Calculated properties

At the rev-vdW-DF2 level, the transition state for diffusion of Cl into the Si-terminated C49-TiSi2(021) surface (axes a < c < b, 1.2 Cl atoms/nm², between its most stable site on the surface and that up to 2.37 Å deep) (remark: the real surface would probably be partly covered by its own adatoms; the saddle leads to a state with a displaced host atom) shows a lower frequency of the two Cl modes orthogonal to the reaction coordinate in a rigid host of 252 cm^-1 and a frequency ν of the stiffer of the two Cl vibrations perpendicular to the diffusion path, host held fixed of 367 cm^-1.

According to rev-vdW-DF2, the activated complex for chlorine diffusion into the silicon-terminated (10-12) face of TaSi₂ (1.0 Cl atoms/nm², between its most stable site on the surface and that up to 2.15 Å deep) (remark: the saddle leads to a state with a displaced host atom) has a lower frequency of the two Cl modes orthogonal to the reaction coordinate in a rigid host of 152 cm^-1 and a frequency ν of the stiffer of the two Cl vibrations perpendicular to the diffusion path, host held fixed of 431 cm^-1.